DFT results

PET-OMAD-S (machine-learned potential) predicts that GaIn$_2$Sb$_3$ in C2/m, no. 12 (remark: without LO-TO splitting) has a highest-frequency Γ mode without LO–TO splitting of 149 cm^-1.